First-principles data

According to r2SCAN+rVV10, Y3Cu3Sb4 (space group I-43d) has a volume of 21.6 Å³ per atom. According to r2SCAN+U, Cs2CrVCl6 (space group C2/m) has a formation energy of -1.87 eV per atom. According to r2SCAN meta-GGA, Cs3KBr4 (space group I-43m) has a volume of 39.0 Å³ per atom. At the r2SCAN meta-GGA level, BaCa3 (space group P4/mmm) shows a formation energy of 0.03 eV per atom. According to DFT (PBE), CdP4 (space group P2_1/c) has a magnetic moment of 0.00 μB per atom. According to r2SCAN meta-GGA, NaIO3 (space group Pnma) has a magnetic moment of 0.00 μB per atom. At the a study of an altermagnet's splitting in HSE06 (with r2SCAN+U+rVV10's k-mesh correction) level, AgFeBr4 (space group P-42c) (remark: from a coarse k-mesh) shows a mean altermagnetic splitting in HSE06 of 0.054 eV. At the r2SCAN meta-GGA level, ZnAlHfN3 (space group R3m) shows a magnetic moment of 0.00 μB per atom.